First-principles data

[LAK on r2SCAN geometries] amorphous InGaZnO4 of low density (5.24 g/cm³), O atom (bonded to 1 In, 1 Ga and 2 Zn; 2.80 Å from the defect) at an O vacancy (charge 0; the missing O was bonded to 1 In, 2 Ga and 1 Zn; nearest metals Zn at 1.7 Å, Ga at 1.8 Å, Ga at 1.9 Å, In at 2.5 Å and Zn at 3.7 Å) (remark: such values missed their lab check; a learned potential made the glass; the sign means little, as η is near 1): ¹⁷O NMR quadrupolar coupling parameter C_Q = -4.09 MHz
[HSE06 on r2SCAN geometries] amorphous oxide with a metal composition of In:Ga:Zn = 3:1:2, O atom (bonded to 4 In; 2.69 Å from the defect) at interstitial H (charge -1; as a hydroxyl; nearest metals Zn at 2.4 Å, Zn at 2.4 Å, In at 2.6 Å, In at 2.7 Å and In at 2.9 Å) (remark: such values missed their lab check; a learned potential made the glass; the structure isn't a minimum in HSE06; it may ionize in a larger cell; metals trap two of the electrons, and in HSE06 such forms are almost never as stable as charge +1; includes a lasting rearrangement of the glass): ¹⁷O NMR quadrupolar coupling parameter C_Q = 3.01 MHz